polar Pca2_1 Hf0.5Zr0.5O2(001) slab between the Ti faces of two TiN(111) electrodes shorted together, film 8 cation planes thick, ordered alloy, rock-salt TiN strained in-plane to the film, abrupt one-domain model, polarization measured against cubic fluorite, O depleted by 1/6 per outermost cation at the top interface, polarization away from the top interface | LDA on r2SCAN+rVV10 geometries (remark: the same calculation in HSE06 missed its lab check; the film became distorted at an interface) | electron Schottky barrier height with polarization pointing away from the interface: 0.72 eV | electron barrier Φe at the interface with positive bound polarization charge: 0.29 eV
T-phase (P4mm) BaTiO3 (001) layer between two grounded Pt (001) contacts, 17 cation planes thick, ending in TiO2, fcc Pt strained to fit the film, abrupt single-domain model, with Sn in place of all the outermost cations at its top interface, polarized toward the top interface, reached by spontaneous reversal from the opposite polarity | r2SCAN+rVV10 (remark: the same calculation in HSE06 missed its lab check) | electron Schottky barrier height with polarization pointing away from the interface: 0.47 eV | electron barrier Φe at the interface with positive bound polarization charge: 1.59 eV | hole injection barrier at the electrode from which the polarization points away: 1.77 eV | hole SBH at the interface on the head side of the polarization vector: 0.66 eV